Calculated properties

Compound; Symmetry; Method; Elastic constant C13 [GPa]; Elastic constant C33 [GPa]; Elastic constant C44 [GPa]; Poisson's ratio (Hill average); Longitudinal speed of sound in a polycrystal [km/s]; Transverse speed of sound in a polycrystal [km/s]
TaPd2Au; R-3m; r²SCAN; 120.0; 287.5; 47.27; 0.372; 3.978; 1.795